First-principles data

[r2SCAN] SrZnO2 (strontium zinc oxide) (Cmcm, #63) (remark: without LO-TO splitting): maximum zone-center phonon frequency (no LO-TO splitting) = 656 1/cm
[MACE-MPA-0 (machine-learned potential)] ScRhPtPd (Pmmm, #47): lowest optical phonon frequency at Γ (imaginary shown as negative) = 107.8 1/cm
[HSE06] Al3P2As (I-4m2, #119) (remark: without LO-TO splitting): maximum zone-center phonon frequency (no LO-TO splitting) = 452 1/cm
[r²SCAN+D3(BJ)] ZnTiF6 (zinc hexafluorotitanate) (Fm-3m, #225) (remark: doubtful): me* = 7.52 mₑ
[HSE06+D3(BJ)] InAlS3 (Cmc2_1, #36): heat of formation = -1.06 eV atom⁻¹
[r2SCAN] ordered Ge1.5Sn1.5C (Pmm2, #25) (remark: without LO-TO splitting): maximum zone-center phonon frequency (no LO-TO splitting) = 703 1/cm
[GAM] Pt5Al (Cmmm, #65): electronic density of states near the Fermi level (within about 0.2 eV) = 0.933 states/eV per atom
[r2SCAN] Li2SrSnTeSe3 (Cm): harmonic mean of the directional hole effective masses = 0.686 mₑ, ω_max(Γ) of the simulation cell = 341.1 1/cm, enthalpy of mixing ΔH_mix from the I-42m end members Li2SrSnSe4 and Li2SrSnTe4 = 10.26 meV per atom
[r²SCAN-L] FeGaGe (F-43m, #216) (remark: doubtful: a missing or small moment may come from starting with too little spin, or none): volume = 14.9 A^3/atom
[HSEsol] BaIr2Ni (R3m, #160): volume = 21.7 A^3/atom
[PBEsol] NiCu4 (I4/m): electronic density of states near the Fermi level (within about 0.2 eV) = 0.428 states/eV per atom
[r²SCAN+SOC] Ti3IrAgIn3 (P-6, #174): volume = 18.5 A^3/atom
[HSE06] Hf2GeTiO8 (Cmmm, #65): heat of formation = -3.04 eV atom⁻¹
[v2-sregTM] ordered Cs0.5Rb0.5CaBi (P4mm, #99) (remark: doubtful): harmonic mean of the directional hole effective masses = 2.315 mₑ
[SevenNet-0 (machine-learned potential)] Cu2CdHfS2Se2 (Fmm2) (remark: without LO-TO splitting): maximum zone-center phonon frequency (no LO-TO splitting) = 332 1/cm
[r²SCAN+D3(BJ)-ATM] HfTi2SiO8 (Cmm2, #35): me* = 1.43 mₑ
[HSE06] ordered Cs0.5K0.5LiSnS2 (Cm, #8): lowest optical phonon frequency at Γ (imaginary shown as negative) = 26.26 1/cm
[MACE-MPA-0 (machine-learned potential)] Mg2YIr2 (I4/mmm, #139): polycrystalline shear modulus in the Voigt-Reuss-Hill approximation = 19.00 GPa, Young's modulus (Voigt–Reuss–Hill average) = 53.50 GPa, elastic modulus C11 = 120.9 GPa, elastic modulus C12 = 73.02 GPa, elastic modulus C13 = 84.13 GPa, elastic modulus C33 = 163.2 GPa
[r2SCAN] Ba4AsSbBr2 (P2/m, #10): average nearest-neighbor distance around Ba (CN = 6) = 3.452 Å
[PBEsol] rutile VO2 (P42/mnm), +1% uniaxial strain along [110]: magnetic moment per atom = 0.33 Bohr magnetons per atom
[r2SCAN] ordered Sc0.5In0.25Al0.25N (P4mm, #99): volume = 11.1 A^3/atom
[rVV10] NaCd2GaSeS3 (Cm) (remark: doubtful: it includes the strain energy of another functional's geometry): enthalpy of mixing ΔH_mix from the I-42m end members NaCd2GaS4 and NaCd2GaSe4 = 1.877 meV per atom
[PBEsol] ordered Mg0.5Zn0.5O (Pmmn, #59), +2% biaxial strain in the (100) plane: calculated Eg = 2.20 eV [lab value: Mg0.5Zn0.5O (alloy): band gap = 4.5 eV (film, metastable solid solution)]
[r2SCAN] ordered Mg0.5Zn0.5Te (Pmc2_1, #26), +2.4% biaxial strain in the (100) plane, other dimensions held: calculated Eg = 1.95 eV